DFT results

Calculations on Na2LiPbBr5 (Cmc21) with r²SCAN+rVV10 yield a Pb 6s orbital occupancy per atom of 2.0, a DOS-weighted average of E − E_VBM over occupied Pb 6s states of -6.38 eV, a Pb 6p orbital occupancy per atom of 1.4, a Br 4p orbital occupancy per atom of 5.6 and a DOS-weighted average of E − E_VBM over occupied Br 4p states of -1.65 eV.

Calculations on monoclinic CuScF5 (C2/c) with HSE06 yield a calculated band gap of 5.2 eV.

With r2SCAN, we obtain for monoclinic Ni2AuZn8 (C2/m) a Fermi-level density of states of 0.29 per eV per atom.

Calculations on monoclinic Sr3CuTa2O9 (C2/m) with r²SCAN+U yield a cell volume per atom of 13 Å3/atom.

With r2SCAN, we obtain for MgRhSn (P4/nmm) a main component Vzz of the EFG tensor at Mg of -0.54 ×10²¹ V/m², a quadrupole asymmetry parameter for magnesium of 0.00, an absolute value of the nuclear quadrupole coupling constant of magnesium of 2.60 MHz, a highest nuclear quadrupole resonance frequency of magnesium of 0.781 MHz, a main component Vzz of the EFG tensor at Rh of 0.04 ×10²¹ V/m² and a main component Vzz of the EFG tensor at Sn of -8.81 ×10²¹ V/m².

With r²SCAN+U shifted to the HSE06 gap, we obtain for monoclinic Co3CrO8 (Cc) a n∞ of 3.05, an optical dielectric constant of 9.29, a 589 nm refractive index of 2.92, a long-wavelength birefringence of 0.358, an optical anisotropy Δn (589 nm) of 0.639 and a lowest photon energy with direct absorption coefficient α_dir ≥ 1 μm⁻¹ of 1.73 eV.

Calculations on orthorhombic CaPdPb (Pnma) with r2SCAN yield an optical dielectric constant (real part, 633 nm) of -2.0 and an imaginary part of the dielectric function at 633 nm of 11.

Calculations on tetragonal Ta4FeNi (I422) with r2SCAN yield a ⟨q_Bader⟩(Ta) of 0.63 e, a ⟨q_Bader⟩(Fe) of -1.18 e and a ⟨q_Bader⟩(Ni) of -1.35 e.

Calculations on half-Heusler HfNiSi with r2SCAN yield an enthalpy of formation of -0.8 eV atom⁻¹.

Calculations on orthorhombic Eu2Re2O7 (Ima2) with r2SCAN yield a mean Bader atomic volume of europium of 16.4 Å^3, a mean Bader atomic volume of rhenium of 11.0 Å^3 and a mean Bader atomic volume of oxygen of 12.5 Å^3.

With r2SCAN, we obtain for trigonal LaScIrO6 (P-31c) a mean Bader atomic volume of lanthanum of 19.3 Å^3, a mean Bader atomic volume of scandium of 8.3 Å^3, a mean Bader atomic volume of iridium of 10.6 Å^3 and a mean Bader atomic volume of oxygen of 14.5 Å^3.

With r2SCAN, we obtain for monoclinic YBiO2S (P21/m) an energy offset between the first and second valence bands of 0.46 eV.

Calculations on monoclinic Mg(BF4)F (C2/c) with r2SCAN yield an electron density-of-states effective mass of 0.61 m₀, an electron effective density of states (Nc) at 300 K of 1.2e+19 cm^-3, an energy separation to the next conduction band of 3.34 eV, a mh* of 41 m₀, a hole DOS mass mdh of 32 m₀ and a valence band effective density of states Nv at 300 K of 4.5e+21 cm^-3.

Calculations on C14H15Cl2HgN3 (P-1) with HSE06 yield a calculated minimum vertical gap between the valence and conduction bands of 2.52 eV, a calculated band gap with SOC of 2.48 eV and a calculated minimum direct band gap with spin-orbit coupling of 2.52 eV.

Calculations on hexagonal MgGa9Al2 (P6/mmm) with r2SCAN yield a ⟨q_Bader⟩(Mg) of 1.44 e, a ⟨q_Bader⟩(Ga) of -0.32 e and a ⟨q_Bader⟩(Al) of 0.74 e.

With r²SCAN+U, we obtain for monoclinic CaLaCrVO6 (Pc) a La 5d orbital occupancy per atom of 1.2, a DOS-weighted average of E − E_VBM over occupied La 5d states of -4.16 eV, a La 4f orbital occupancy per atom of 0.2, a DOS-weighted average of E − E_VBM over occupied La 4f states of -3.06 eV, a Cr 3d orbital occupancy per atom of 4.1 and a DOS-weighted average of E − E_VBM over occupied Cr 3d states of -2.83 eV.

With r2SCAN, we obtain for rhombohedral PdTe (R3m) a bare conduction-electron plasma energy Ep of 3.75 eV, a minimum Drude plasma frequency over polarization directions of 2.59 eV, a ħω of the lowest plasmon of 6.97 eV, a localized surface plasmon resonance quality factor −ε1/ε2 at 633 nm of 0.24, a percentage of solar radiation absorbed by an opaque slab of 39 % and a fraction of daylight transmitted by a 10-nm-thick film of 25 %.

With r²SCAN+U+rVV10 shifted to the HSE06 gap, we obtain for MnAl(HPO4)2(OH)·6H2O (P-1) a refractive index at 589 nm nearly normal to the ac plane of 1.53, a refractive index for 589 nm light polarised at an angle of 48° to the a-axis of 1.55 and a refractive index n for 589 nm light polarised at 31° to the c axis of 1.55.

With r2SCAN, we obtain for Sc2ZrPd5 (Pbam) a main component Vzz of the EFG tensor at Sc of -1.12 ×10²¹ V/m², a quadrupole asymmetry parameter for scandium of 0.95, an absolute value of the nuclear quadrupole coupling constant of scandium of 5.95 MHz, a highest nuclear quadrupole resonance frequency of scandium of 1.15 MHz, a main component Vzz of the EFG tensor at Zr of -7.21 ×10²¹ V/m² and a quadrupole asymmetry parameter for zirconium of 0.57.

Calculations on Rb2SrPaTe4 (P2/m) with r²SCAN+rVV10 shifted to the HSE06 gap yield a refractive index n for 589 nm light polarised at 37° to the c axis of 2.27, a refractive index along the b axis at 589 nm of 2.43 and a refractive index for 589 nm light polarised at an angle of 20° to the a-axis of 2.47.

Calculations on rhombohedral V2MoCr (R-3m) with r2SCAN yield a main component Vzz of the EFG tensor at V of 0.18 ×10²¹ V/m², a quadrupole asymmetry parameter for vanadium of 0.00, an absolute value of the nuclear quadrupole coupling constant of vanadium of 0.228 MHz, a highest nuclear quadrupole resonance frequency of vanadium of 0.049 MHz, a main component Vzz of the EFG tensor at Mo of -2.65 ×10²¹ V/m² and a quadrupole asymmetry parameter for molybdenum of 0.00.

With r²SCAN shifted to the HSE06 gap, we obtain for rutile TiO2 (P42/mnm) a refractive index for 589 nm light polarised normal to the c axis of 2.50 and a c-axis refractive index at 589 nm of 2.70. Experimentally, TiO2 (P42/mnm) has a refractive index of 2.6158 (rutile, single crystal, at 589 nm, in the basal plane, natural crystal, relative to air) and a refractive index of 2.9 (rutile, at 532 nm, along c, 298 K, bulk).

Calculations on tetragonal LaSc2Mg3 (P4/mmm) with r2SCAN yield a shortest Sc–Mg bond length of 3.09 angstrom and a shortest La–Mg bond length of 3.50 angstrom.

Calculations on Zr3CBi (Cmcm) with r2SCAN yield a Bi 6p orbital occupancy per atom of 3.6 and an occupied Bi 6p band center relative to the Fermi level of -3.56 eV.

Calculations on orthorhombic Sr2CuSn6 (Amm2) with r2SCAN yield a CIELAB lightness L* of 82, a colour parameter a* of 2, a CIELAB b* (+ yellow, − blue) of 4 and a chroma C* of 4.

Calculations on Ag13In2 (P-1) with r2SCAN yield an enthalpy of formation of 0.0 eV atom⁻¹.

With r²SCAN+rVV10, we obtain for C11H13BrO3 (C2) a cell volume per atom of 10 Å3/atom.

With r²SCAN+rVV10, we obtain for monoclinic Ca3GdSb3 (Cc) an enthalpy of formation of -1.3 eV atom⁻¹.

Calculations on Sc6RhCu2 (Immm) with r2SCAN yield a mean Bader atomic volume of scandium of 14.3 Å^3, a mean Bader atomic volume of rhodium of 36.7 Å^3 and a mean Bader atomic volume of copper of 24.2 Å^3.

Calculations on tetragonal LaYPd5Ge2 (P4/mmm) with r2SCAN yield a La 5d PDOS at EF (states/eV/La atom) of 0.23, a La 4f PDOS at EF (states/eV/La atom) of 0.034, an Y 4d PDOS at EF (states/eV/Y atom) of 0.70, a Pd 4d PDOS at EF (states/eV/Pd atom) of 0.19, a Ge 4s PDOS at EF (states/eV/Ge atom) of 0.022 and a Ge 4p PDOS at EF (states/eV/Ge atom) of 0.41.

With r2SCAN, we obtain for monoclinic NaEuP2O7 (P21/c) an average electron effective mass of 13.00 m₀.

Calculations on tetragonal La3Cu2 (P4/mbm) with r2SCAN yield a CIELAB lightness L* of 85, a colour parameter a* of -1, a CIELAB b* (+ yellow, − blue) of 9 and a chroma C* of 9.